Calculated properties

With SevenNet-0 (machine-learned potential), we obtain for Si5Ge3 (space group P-43m) (-0.75% uniaxial strain along [110]) a min. optical phonon freq. at Γ (imag. as negative) of 117.6 cm⁻¹.
With LDA, we obtain for ZrSnGeSi3N8 (space group R3m, no. 160) (-1.2% [0001] uniaxial strain) an electron band mass of 0.27 mₑ.
With PET-OMAD-S (machine-learned potential), we obtain for CuW2O6 (space group Fm-3m) a compression modulus of 236 GPa.
With rev-vdW-DF2, we obtain for Sn7PbO8 (space group Cm) an average distance from the Pb site to its 2 nearest neighbors of 2.310 Å.
With r2SCAN, we obtain for PtPdSi2 (space group Cc, no. 9) (remark: doubtful: it includes the strain energy of another functional's geometry) an energy relative to the P21/m ordering of 2.874 meV per atom.
Calculations on BeZn3Te4 (space group Cm, no. 8) (+1% [001] uniaxial strain) with MACE-MPA-0 (machine-learned potential) yield an average volume per atom of 28 A^3/atom.
With GFN1-xTB (tight binding), we obtain for Sn4Ge5C (space group R3m, no. 160) a min. optical phonon freq. at Γ (imag. as negative) of -108.9 cm⁻¹.
With SevenNet-0 (machine-learned potential), we obtain for Co3Bi2S2 (space group C2/m, no. 12) an average volume per atom of 20 A^3/atom.
With PET-MAD-S 1.6 (machine-learned potential), we obtain for TaVCN (space group R3m) a heat of formation of -0.9 eV per atom.
With LDA, we obtain for L12 VPt3 a net spin moment of 0.3 μB/atom. Experiment gives it a saturation moment per atom of 0.0253 μB (Cu3Au type, atomically ordered).
Calculations on C (space group Ia-3) with GFN1-xTB (tight binding) (remark: without LO-TO splitting) yield a top zone-centre optical mode of 1352 cm⁻¹. In experiments on C (diamond, Fd-3m), the highest zone-centre phonon is 1332 cm⁻¹ (single crystal, Raman).
Calculations on YSc2AlN4 (space group Cm, no. 8) ((100) biaxial strain, ε = +1.5%) with r2SCAN yield a hole conductivity effective mass (directional harmonic mean) of 0.470 mₑ, a strain energy of 6.537 meV per atom and a mean biaxial stress (tension positive) of 6.135 GPa.